First-principles data

[r2SCAN+rVV10] nonpolar o-phase (Pbcn) HfO2 (100) film with 6 layers of metal ions and vacuum on both sides, indexed to lattice parameters 4.9, 5.7 and 5.2 Å, clean slab with relaxed in-plane lattice vectors, areas of the bulk-truncated slab (remark: not checked against measurements): avg. cation Bader charge, cation layer no. 1 from surface, avg. of both faces = 2.54 e, avg. cation Bader charge, cation layer no. 2 from surface, avg. of both faces = 2.67 e, avg. cation Bader charge, cation layer no. 3 from surface, avg. of both faces = 2.67 e
[r2SCAN+rVV10] a free-standing (010) film of 6 cation layers cut from polar orthorhombic (Pca21) Hf0.5Zr0.5O2, polar axis c, Hf and Zr in alternate planes, with 2 × (O added as a peroxide) on each face per 27 Å² cell (remark: not checked against measurements): avg. cation Bader charge, cation layer no. 1 from surface, avg. of both faces = 2.59 e, avg. cation Bader charge, cation layer no. 2 from surface, avg. of both faces = 2.67 e, avg. cation Bader charge, cation layer no. 3 from surface, avg. of both faces = 2.67 e